Al(C2H5)(acac) adsorbed on Al/Cu-terminated η2-CuAl(001) (axes b < c < a) (acac: acetylacetonate) was studied in r2SCAN+rVV10//rev-vdW-DF2 (remark: the same calculation in rev-vdW-DF2 missed its lab check), where its ΔE_form (ref. Al(s), CH4(g), H2O(g), H2(g)) equals 3.36 eV. adsorbed SiH3SiH2SiH2 on NiSi(111) (mixed Ni/Si termination, CH2CHCH2 precoverage 1.7 nm⁻²) (surface cell area 1.16 nm²) was studied in optB88-vdW//rev-vdW-DF2 (remark: the same calculation in rev-vdW-DF2 missed its lab check on clean surfaces), where its ΔEf [SiH4(g)/H2(g) reference] equals -1.16 eV and its adsorption energy relative to that on the clean surface (positive = destabilized) equals -0.16 eV. Within r2SCAN+rVV10//rev-vdW-DF2, the H adatom on Al/Rh-terminated RhAl(110) at an initial O coverage of 8.9 nm⁻² (surface cell area 1.01 nm²) (remark: the same calculation in rev-vdW-DF2 missed its lab check on clean surfaces; the surface itself rearranges; may include a further rebuilding of the surface) is found to have a reaction energy of formation from gaseous H2 of -0.41 eV and an adsorption energy relative to that on the clean surface (positive = destabilized) of 0.20 eV. Within HSE, a substitutional carbon defect (C_Si) near the SiO2-on-SiC interface (4H polytype, (1-100) plane) (5.8 Å into the amorphous SiO2 from interface 1, at a site bonded to 4 O, Fermi level at the VBM of 4H-SiC, against graphite and Si) (remark: one site in one model; its depth differs with its charge; not checked against measurements) is found to have a formation energy, charge state +1 of 7.37 eV and a formation energy, charge state -1 of 11.49 eV.